Simulation summary

- wurtzite-type Al<sub>0.75</sub>Sc<sub>0.25</sub>N with gallium substituted on 16.7% of the cation sites, zero stress, single Al<sub>28</sub>Sc<sub>12</sub>Ga<sub>8</sub>N<sub>48</sub> SQS, monodomain state: LDA (remark: the same calculation in r2SCAN+rVV10 missed its lab check) piezoelectric constant d33 15.1 pm/V, piezoelectric constant d31 -5.8 pm/V, piezoelectric constant d15 -3.2 pm/V, piezoelectric constant d33,f of a clamped film (along c) 8.89 pm/V
- gas-phase dissociation [(InCl3)2]⁺ → InCl3⁺ + InCl3: ωB97M-V//ωB97X-D3(BJ) (remark: not checked against measurements) dissociation energy at 0 K 2.03 eV
- surface reaction CHCHC(ads) + O(ads) → CCHC(ads) + OH(ads) on Ru(0001): RPBE//rev-vdW-DF2 activation barrier from the separately adsorbed reactants 1.76 eV
- an O vacancy with 2 La in place of Hf and Zr beside it near the interface of orthorhombic Hf0.5Zr0.5O2(100) on amorphous SiO2, 0.3 Å into the orthorhombic Hf0.5Zr0.5O2 from interface 1: r2SCAN (remark: one site in one model; the same calculation in HSE06 missed its lab check) transition level above valence band of orthorhombic Hf0.5Zr0.5O2 (0/-2) 4.02 eV
- free-standing cubic (P-43m) ZrO<sub>2</sub>(111) slab with 5 cation layers, at +3% biaxial strain, bare, held to its symmetry: r²SCAN+rVV10 (remark: not checked against measurements; keeps its phase only while its symmetry is held; the k-mesh can miss a band edge) electron affinity (from the bulk band edge, polarization's positive face) 2.88 eV, electron affinity (from the bulk band edge, polarization's negative face) 2.80 eV
- O<sub>2</sub> as a molecular interstitial in an amorphous oxide with cation composition In:Zn = 1:2, at a site beside a void where it rests at charge 0 as a triplet O2 molecule, with O bonded to no metal, and O bonded to Zn at 2.34 Å, Zn at 2.44 Å, Fermi level at the conduction band minimum, against O2 gas: HISS (remark: a learned potential made the glass; not checked against measurements, and a related check on crystals missed; without dispersion; one site in one model; includes a lasting rearrangement of the glass) formation energy (charge 0) 1.44 eV
- TiCl<sub>4</sub> on O-precovered Ir(111) (quarter monolayer, fcc hollows, 2×2 periodicity), adsorbed without dissociation, 0.98/nm²: rev-vdW-DF2 shortest bond from adsorbate Ti to surface O 1.98 Å
- gaseous HiPr-amd, HiPr-amd: N,N'-diisopropylacetamidine: PBE0-D3(BJ) N-H distance 1.00 Å
- gallium(III) phosphide [F-43m], P-site Ge at the (111) ISF, charge state -1, relative to its bulk site on the lower-energy side of the polar fault: HSE06 on r²SCAN geometries (VASP) (remark: not checked against measurements; uncertain by about 0.005 eV from the potential step across the fault) site energy (0.4 Å from the fault's middle towards the anion face, in hexagonal stacking) -0.003 eV, site energy (2.8 Å from the fault's middle towards the cation face, in hexagonal stacking) -0.005 eV
- F-decorated interface (2.8 F/nm²) between two (110)-oriented C11b MoSi<sub>2</sub> crystals, bottom-up layer sequence, 0° between close-packed rows: PBEsol (remark: the same calculation in r2SCAN missed its lab check; an idealized interface; the parted faces rebuild) work of separation (at the weakest cut) 3.36 J/m²
- α-cristobalite SiO<sub>2</sub>(101) surface with 4.9 single silanol groups per nm², C atom (in C8H12Ir; bonded to 2 H and 2 C; one of 4 alike) of the adsorbed product of the step O-H* + Ir(EtCp)(cod) → O-Ir(cod)* + EtCpH (cod = 1,5-cyclooctadiene), adsorbate coverage of 0.61 per nm²: r²SCAN ΔSCF on r²SCAN+rVV10 geometries (remark: not checked against measurements; the product may have lower forms) core-level C 1s binding-energy shift (relative to C bonded to 2 H and 2 C in gaseous Ir(EtCp)(cod), 1.50 and 1.52 Å from its heavy neighbours) -0.45 eV, initial-state part of the C 1s shift (relative to C bonded to 2 H and 2 C in gaseous Ir(EtCp)(cod), 1.50 and 1.52 Å from its heavy neighbours) 0.11 eV, final-state (screening) part of the C 1s shift (relative to C bonded to 2 H and 2 C in gaseous Ir(EtCp)(cod), 1.50 and 1.52 Å from its heavy neighbours) -0.56 eV
- gaseous CF3CF=CH2, name: 2,3,3,3-tetrafluoropropene: r²SCAN-D4//ωB97X-D3(BJ) adiabatic ionization energy 10.48 eV